formula & space group & functional & net spin moment [Bohr magnetons per atom] \\
\hline
AlFe8Mn3S16 & P2/m & r2SCAN & 0.5 \\